Simulation summary

transition-state theory on ωB97M-V//r2SCAN+rVV10 gives HfCl4 adsorbed on a full inhibitor layer of 1-hexyne (bound by BuCCH + OH* → C6H9* + H2O; 5.0 per nm²), less one molecule per cell, on amorphous HfO<sub>2</sub> with 6.7×10¹⁴ OH/cm² (surface cell area 1.19 nm²) (remark: not checked against measurements; it binds more strongly between the inhibitors; one patch of a glass that a learned potential made; rates may be too high at low temperature; with estimated vibrations) an Arrhenius activation energy of molecular desorption at 250 °C of 0.58 eV, a 150 °C rate constant for desorption as the intact molecule, as log10(k/s⁻¹) of 9.6, a 250 °C rate constant for desorption as the intact molecule, as log10(k/s⁻¹) of 10.9 and a 350 °C rate constant for desorption as the intact molecule, as log10(k/s⁻¹) of 11.8.